[HSE06 on r2SCAN geometries] amorphous InGaZnO4 of low density (4.75 g/cm³), In atom (neighbours O at 2.04, 2.06, 2.07 and 2.09 Å; nearest metal In at 3.04 Å; 2.32 Å from the defect) at an O vacancy (charge +1; the missing O was bonded to 2 In and 1 Ga; nearest metals Ga at 1.8 Å, In at 2.3 Å, In at 2.6 Å, Zn at 2.7 Å and Ga at 3.1 Å) (remark: not checked against measurements; a learned potential made the glass; this method's Ga and In couplings were 30 to 70% too small in two measured radicals; the isotropic part lacks core polarization; this form is never the stable one in HSE06): Fermi contact term for ¹¹⁵In = 247 MHz, ¹¹⁵In A-tensor principal value (smallest by absolute value) = 233 MHz, principal ¹¹⁵In hyperfine coupling constant of intermediate magnitude = 237 MHz, ¹¹⁵In hyperfine interaction along the principal axis of strongest coupling = 272 MHz
[optB88-vdW//r2SCAN+rVV10] amorphous SiO2 with 4.1 OH/nm², reaction O-H* + MoCl5 → O-MoCl4* + HCl at a full inhibitor layer of trimethoxy(phenyl)silane (bound by SiPh(OMe)3 + H* → SiC8H11O2* + CH4O; 2.1 per nm²), 1.45 nm² cell (remark: not checked against measurements; an unconfirmed saddle; one patch of a glass that a learned potential made; the slab has a lower form): apparent barrier (transition state vs. separated reactants) = 0.03 eV, E_a from the adsorbed state = 0.89 eV, increase in TS energy caused by the inhibitor, relative to the uninhibited surface, each at its best site = 0.65 eV